Task: estimate the rev-vdW-DF2//r2SCAN+rVV10 result for gaseous AlBr3 (remark: only r2SCAN+rVV10 has a lab check's verdict).
Answer: dimerisation energy (per dimer, negative if bound) -1.13 eV